{"formula": "sapphire (alumina)", "case": "Zr(Al)-La(Al) complex", "xc": "HSE06", "pair binding energy (Fermi energy at the valence band edge, energy released on pairing) [eV]": -0.23, "pair binding energy (Fermi energy at mid-gap, energy released on pairing) [eV]": 0.37, "pair binding energy (neutral defects, energy released on pairing) [eV]": 0.39}